First-principles data

amorphous multicomponent oxide with In, Ga and Zn cations in a mole ratio of 3:2:1, O atom (bonded to 3 In and 1 Ga; 3.71 Å from the defect) at interstitial H (charge -1; as a hydroxyl; nearest metals Zn at 2.4 Å, Zn at 2.6 Å, Ga at 2.7 Å, In at 2.7 Å and In at 3.0 Å) by HSE06 on r2SCAN geometries (remark: such values missed their lab check; a learned potential made the glass; metals trap two of the electrons, and in HSE06 such forms are almost never as stable as charge +1; includes a lasting rearrangement of the glass) → C_Q(¹⁷O) 2.13 MHz
a-InZnO (In:Zn = 5:1), O atom (bonded to 3 In; 3.84 Å from the defect) at interstitial H (charge +1; as a hydroxyl; nearest metals In at 2.6 Å, In at 2.7 Å, In at 2.8 Å, In at 2.9 Å and In at 3.0 Å) by HSE06 on r2SCAN geometries (remark: such values missed their lab check; a learned potential made the glass) → C_Q(¹⁷O) -3.04 MHz
amorphous In-Ga-Zn oxide (In:Ga:Zn = 3:1:2), O atom (bonded to 2 In and 1 Ga; 2.56 Å from the defect) at an O vacancy (charge +2; the missing O was bonded to 4 In; nearest metals In at 2.3 Å, In at 2.4 Å, In at 2.5 Å, In at 2.6 Å and Ga at 3.5 Å) by HSE06 on r2SCAN geometries (remark: such values missed their lab check; a learned potential made the glass) → C_Q(¹⁷O) 5.88 MHz
amorphous In-Ga oxide (In:Ga = 1:5), O atom (neighbours Ga at 1.89 Å (which has 4 O), Ga at 1.92 Å (4 O), Ga at 1.96 Å (4 O); H at 2.20 Å; 1.86 Å from the defect) at an O vacancy holding one H (charge +1; as H on metal; the missing O was bonded to 3 Ga; nearest metals Ga at 1.8 Å, Ga at 1.9 Å, Ga at 2.2 Å, Ga at 3.6 Å and Ga at 3.8 Å) by DFT-r2SCAN (remark: such values missed their lab check; a learned potential made the glass) → C_Q(¹⁷O) 5.87 MHz, quadrupole asymmetry parameter η 0.21
amorphous multicomponent oxide with In, Ga and Zn cations in a mole ratio of 2:3:1, O atom (bonded to 2 In and 2 Ga; 3.12 Å from the defect) at an O vacancy holding one H (charge +1; as H on metal; the missing O was bonded to 2 Ga and 1 Zn; nearest metals Ga at 1.7 Å, Ga at 1.7 Å, Zn at 2.6 Å, Ga at 3.5 Å and Zn at 3.5 Å) by DFT-r2SCAN (remark: such values missed their lab check; a learned potential made the glass; includes a lasting rearrangement of the glass) → C_Q(¹⁷O) 3.16 MHz, quadrupole asymmetry parameter η 0.60
amorphous In-Ga-Zn oxide (In:Ga:Zn = 2:1:2), O atom (bonded to 3 In and 1 Zn; 2.87 Å from the defect) at an O vacancy (charge 0; the missing O was bonded to 2 Ga and 1 Zn; nearest metals Ga at 1.3 Å, Zn at 1.9 Å, Ga at 2.7 Å, Zn at 2.8 Å and In at 3.4 Å) by DFT-r2SCAN (remark: such values missed their lab check; a learned potential made the glass; includes a lasting rearrangement of the glass; the sign means little, as η is near 1) → C_Q(¹⁷O) 1.97 MHz, quadrupole asymmetry parameter η 0.92
amorphous Ga-Zn oxide (Ga:Zn = 5:1), O atom (bonded to 2 Ga and 1 Zn at 1.79 to 2.20 Å), defect-free, quenched sample 3 by DFT-r2SCAN (remark: such values missed their lab check; a learned potential made the glass) → C_Q(¹⁷O) -5.13 MHz, quadrupole asymmetry parameter η 0.62
amorphous In-Ga-Zn oxide (In:Ga:Zn = 5:1:6), O atom (bonded to 1 In and 3 Zn; 2.59 Å from the defect) at interstitial H (charge -1; as a hydroxyl; nearest metals Zn at 2.4 Å, In at 2.4 Å, Zn at 2.4 Å, In at 2.5 Å and Zn at 2.9 Å) by HSE06 on r2SCAN geometries (remark: such values missed their lab check; a learned potential made the glass; the structure isn't a minimum in HSE06; it may ionize in a larger cell; metals trap two of the electrons, and in HSE06 such forms are almost never as stable as charge +1) → C_Q(¹⁷O) -1.86 MHz